Compound  Space group  System  Method  Result
HgGeS  Pmmn  (021) surface  r2SCAN+rVV10  E$_{surf}$ 0.32 J m-2
LiTaO$_{2}$  P6$_{3}$/mmc  (0001) facet  HSE06, as a correction to r2SCAN  E$_{vac}$ − E$_{C}$ (HSE06) -1.50 eV; ionisation energy (IE) of the most stable crystal face calculated with HSE06 1.22 eV
KLiTe$_{2}$  C2  -  r2SCAN+rVV10  formation energy per atom -0.88 eV/atom
SrTh$_{3}$As$_{4}$  Pmmm  (010) facet  RPBE  O adsorption energy (RPBE) -1.22 eV; DFT-RPBE CO adsorption energy -0.59 eV; E$_{ads}$(O) − E$_{ads}$(CO) (RPBE) -0.63 eV
HgCd$_{2}$S$_{3}$  Cc  Na incorporated on the Cd sublattice (NaCd)  r2SCAN+rVV10, against HSE06's band edges  deepest defect transition level, from the nearer of the VBM and CBM 0.42 eV; donor energy level below the bottom of the conduction band 1.11 eV; dopant acceptor level above the VBM 0.42 eV
AgMg$_{2}$AlS$_{4}$  I$\bar{4}$2m  (102) facet  r2SCAN+rVV10  E$_{surf}$ 0.77 J m-2
BaLa$_{2}$MgO$_{5}$  Immm  -  r2SCAN meta-GGA  elongation of the Wulff polyhedron 1.23; equilibrium morphology flatness 1.003; dominant facet family's share of the equilibrium crystal shape (ECS) area 28 %; Wulff-shape surface energy Σγ_hkl A$_{hkl}$/ΣA_hkl 0.93 J m-2; E$_{f}$ of a 5 nm nanoparticle -3.193 eV/atom; equilibrium crystal shape (ECS) sphericity Ψ 0.92
Hf3Fe8Ga  R3m  -  r2SCAN meta-GGA  volume 14.0 Å³/atom